{"formula": "TiVO4 (titanium vanadium oxide)", "sg": "Pmc2_1", "case": "in the NbVO4 lattice", "xc": "GGA-PBEsol", "mean distance to the nearest neighbour [Å]": 1.856, "mean distance from the Ti site to its 6 nearest neighbours [Å]": 1.986}
{"formula": "In2Al2Ga2Te5Se", "sg": "Cm", "case": "uniaxial strain ε = +4.5% along [010]", "xc": "r2SCAN+D3(BJ)", "volume [Å³ per atom]": 32.2}
{"formula": "Sn6H16O4P2", "sg": "P-1", "xc": "DFT-LDA", "electron effective mass [electron masses]": 0.51}
{"formula": "MgAg2MnO4 (magnesium silver manganese oxide)", "sg": "P2/m", "case": "ε_biax = -0.75% in the (001) plane", "xc": "r²SCAN", "largest spin moment on one atom [μB]": 2.667, "energy relative to the unstrained cell [meV/atom]": 1.136, "mean in-plane stress, positive in tension [GPa]": -2.092}
{"formula": "wurtzite MnTe", "sg": "P63mc", "case": "+2% biaxial strain in the (10-10) plane", "xc": "GGA-PBEsol", "remark": "not the ground state", "density of states within about 0.2 eV of the Fermi level [states/eV per atom]": 0.668, "mean Fermi velocity [10⁵ m/s]": 1.212, "spin polarisation near the Fermi level [%]": -76.16, "largest spin moment on one atom [μB]": 4.301, "energy relative to the unstrained cell [meV/atom]": 3.514, "mean in-plane stress, positive in tension [GPa]": 0.992, "expt.": "unstrained MnTe (NiAs type, P63/mmc): ordered moment = 5 μB (for Mn)"}
{"formula": "MnCoC2", "sg": "Pm", "xc": "r²SCAN", "mean distance from the Mn site to its 2 nearest neighbours [Å]": 2.139}
{"formula": "AgCu3Al8", "sg": "C222", "xc": "MACE-MPA-0 (machine-learned potential)", "lowest optical phonon at the zone centre (negative if imaginary) [cm⁻¹]": 65.14}
{"formula": "TiSi (titanium monosilicide)", "sg": "Cmmm", "case": "uniaxial strain ε = +1% along [001]", "xc": "GW (G0W0 from PBE)", "density of states within about 0.2 eV of the Fermi level [states/eV per atom]": 0.524, "mean Fermi velocity [10⁵ m/s]": 4.736}
{"formula": "YbAg2 intermetallic", "sg": "Fd-3m", "xc": "r²SCAN", "remark": "doubtful: two programs disagree under PBEsol", "formation energy [eV per atom]": -0.37}
{"formula": "Ba2SnI6 (barium tin iodide)", "sg": "R-3m", "xc": "HLE17", "calculated smallest direct gap [eV]": 2.698}
{"formula": "Zn2Cd2SSeTe2", "sg": "Amm2", "case": "-2.4% biaxial strain in the (001) plane", "xc": "GGA-PBEsol", "calculated smallest direct gap [eV]": 0.371}
{"formula": "CaBiSe2Br", "sg": "C2/m", "case": "ε_biax = +0.75% in the (001) plane", "xc": "N12", "calculated band gap [eV]": 1.52}